[r2SCAN] HfZrO₄ (HZO) (space group P-1, triclinic): elastic constant (C11) = 332 GPa, elastic constant (C12) = 177 GPa, elastic constant (C13) = 92.8 GPa, elastic constant (C22) = 413 GPa, elastic constant (C23) = 168 GPa, elastic constant (C33) = 265 GPa
[r2SCAN] MgCo₆As₄ (space group P-6m2, hexagonal): elastic constant (C11) = 272 GPa, elastic constant (C12) = 107 GPa, elastic constant (C13) = 103 GPa, elastic constant (C33) = 227 GPa, elastic constant (C44) = 68.5 GPa
[r²SCAN+rVV10] MgIn₂SnAs₄ (space group I-42m, tetragonal): elastic constant (C11) = 80.2 GPa, elastic constant (C12) = 46.1 GPa, elastic constant (C13) = 46.4 GPa, elastic constant (C33) = 78.9 GPa, elastic constant (C44) = 36.3 GPa, elastic constant (C66) = 35.1 GPa
[r2SCAN] Bi₅In₂O₁₂ (space group C2/m, monoclinic): elastic constant (C11) = 181 GPa, elastic constant (C12) = 95.4 GPa, elastic constant (C13) = 79.0 GPa, elastic constant (C22) = 155 GPa, elastic constant (C23) = 85.6 GPa, elastic constant (C33) = 168 GPa
[r2SCAN] Mn3Zn11 (space group Immm): elastic constant (C44) = 47.7 GPa, elastic constant (C55) = 56.5 GPa, elastic constant (C66) = 57.9 GPa
[r2SCAN] MnCu₄ (space group I4/m, tetragonal): elastic constant (C16) = -26.3 GPa
[r2SCAN] CoNi₅ (space group C2/m, monoclinic): elastic constant (C46) = 18.0 GPa
[r²SCAN+rVV10] PdSeO₃ (palladium selenite) (space group C2/m, monoclinic): elastic constant (C44) = 25.7 GPa, elastic constant (C55) = 25.8 GPa, elastic constant (C66) = 29.5 GPa, elastic constant (C15) = -1.1 GPa, elastic constant (C25) = 7.4 GPa, elastic constant (C35) = -1.7 GPa